{"formula": "InAl2P3", "sg": "Cc", "case": "As substituting for P (site 3 of 3), 1 in 24", "xc": "PET-MAD-S 1.6 (machine-learned potential)", "substitution energy [eV]": 0.19}
{"formula": "BSSe", "sg": "#2", "case": "arsenic-on-selenium substitution, 1 out of 12", "xc": "DFT-LDA", "remark": "doubtful: it includes the strain energy of another functional's geometry", "substitution energy [eV]": 1.06}
{"formula": "NiRh3Zn4", "sg": "#123", "case": "manganese-on-nickel substitution, 1 out of 4", "xc": "r²SCAN+rVV10", "substitution energy [eV]": 0.06}
{"formula": "Ti2AlN", "sg": "P63/mmc", "case": "Mg substituting for Al, 1 in 8", "xc": "HSE", "substitution energy [eV]": 1.24}
{"formula": "O6Ta2Zn", "sg": "#136", "case": "germanium-on-oxygen substitution (site 1 of 2), 1 out of 24", "xc": "r²SCAN+D3(BJ)", "substitution energy [eV]": 8.72}
{"formula": "SnGe2", "sg": "I41/amd", "case": "As substituting for Sn, 1 in 10", "xc": "r²SCAN", "substitution energy [eV]": 0.34}
{"formula": "As2Te3", "sg": "#2", "case": "bismuth-on-arsenic substitution, 1 out of 18", "xc": "HSE06+D3(BJ)", "substitution energy [eV]": -0.37}
{"formula": "HfMoO4", "sg": "#141", "case": "chromium-on-molybdenum substitution, 1 out of 4", "xc": "r²SCAN", "remark": "doubtful", "substitution energy [eV]": 0.57}
{"formula": "Ba2SrMgO", "sg": "P4/mmm", "case": "K substituting for Ba, 1 in 12", "xc": "r²SCAN", "substitution energy [eV]": 0.68}
{"formula": "AlPd3Pt4", "sg": "#12", "case": "thallium-on-aluminum substitution, 1 out of 4", "xc": "r²SCAN+SOC", "remark": "doubtful: it includes the strain energy of another functional's geometry", "substitution energy [eV]": 2.75}
{"formula": "Au3NbTe4", "sg": "P-43m", "case": "Pb substituting for Au, 1 in 12", "xc": "optB86b-vdW", "remark": "doubtful: it includes the strain energy of another functional's geometry", "substitution energy [eV]": 1.60}
{"formula": "Al2CNb3", "sg": "#213", "case": "calcium-on-niobium substitution, 1 out of 12", "xc": "GGA-PBEsol", "substitution energy [eV]": 2.55}
{"formula": "BeCd3O4", "sg": "#31", "case": "indium-on-cadmium substitution (site 2 of 2), 1 out of 12", "xc": "r²SCAN+D3(BJ)-ATM", "substitution energy [eV]": -0.84}
{"formula": "cubic O3SrTi", "sg": "#221", "case": "erbium-on-strontium substitution, 1 out of 8", "xc": "r²SCAN", "remark": "doubtful: the cell's symmetry or starting geometry may have kept it from a lower structure", "substitution energy [eV]": -0.36}
{"formula": "B2Fe5Si", "sg": "#69", "case": "germanium-on-silicon substitution, 1 out of 4", "xc": "optB88-vdW", "remark": "doubtful: it includes the strain energy of another functional's geometry", "substitution energy [eV]": 0.92}
{"formula": "ScNiAl4", "sg": "P21/m", "case": "Hg substituting for Al (4-fold site), 1 in 16", "xc": "GGA-PBEsol", "substitution energy [eV]": 0.88}